1. RbKTl₂S₂ (Pm, #6): DD-RSH-CAM calculated band gap 2.73 eV